Calculated properties

We ran r2SCAN on hexagonal Hf$_{2}$InN (20$\bar{2}$1) [#194] and found that its surface energy σ is 1.65 J m-2.